Calculated properties

When the (101) surface of Pd5SnSi in P4/mmm (ending in Pd over Pd and Pd) is calculated with r2SCAN, the work function is 4.42 eV.